When PH2 on Ru(0001) is calculated with rev-vdW-DF2, the shortest adsorbate-to-substrate P–Ru bond distance is 2.31 angstrom, the shortest adsorbate-to-substrate H–Ru bond distance is 1.75 angstrom and the longest P-H bond length in the adsorbate is 1.68 angstrom.